Formula; Space group; Theory; Average nearest-neighbor distance around P (CN = 22) [angstrom]
U4SbPN4; Cmmm; GGA-PBEsol; 3.492